Calculated properties

1. InGaZnO4 in the amorphous state, O atom (bonded to 3 In and 1 Ga; 3.27 Å from the defect) at an O vacancy holding one H (charge +1; as H on metal; the missing O was bonded to 1 In, 1 Ga and 2 Zn; nearest metals Ga at 1.9 Å, Zn at 2.3 Å, Zn at 2.4 Å, In at 2.5 Å and Zn at 3.2 Å): r²SCAN (remark: not checked against measurements; a learned potential made the glass; without the cell's charged background, about 0.2 eV higher per unit of positive charge; with the core hole its sign may differ) ΔE_B(O 1s, initial state) with respect to the pristine-film O average 0.34 eV, change in the atom's initial-state O 1s binding energy on introducing the defect 0.22 eV